Formula  Symmetry  System  Method  Remark  Classical activation energy for hole capture at charge 0, from the CC diagram [eV]  Marcus-theory energy barrier to hole capture, initial charge 0 [eV]
monoclinic HfO2  P21/c  Hg on Hf's site, net spin 1 μB at charge +1 and 0 μB at charge 0  r²SCAN  the host also self-traps holes; such barriers missed their lab check, and real ones can be far lower  0.01  0.03